First-principles data

With PBEsol (partly with r2SCAN force constants) + T-matrix, we obtain for the Co_Si defect in 4H-SiC (space group P6₃mc) (hexagonal Si position in the 4H lattice, charge q = -2, 3 unpaired e⁻) (remark: not checked against measurements; the defect's scattering is probably a little low; a weak resonance can come from the cell's size; leaves out scattering by the defect's spin or reorientation; from a small supercell, whose images affect the defect strongly) a frequency of resonant phonon scattering of 5.5 THz.